Mo2WN3 (space group P-3m1, #164) (+1% [0001] uniaxial strain) was studied in PBEsol, where its volume per atom equals 10 Å³ per atom.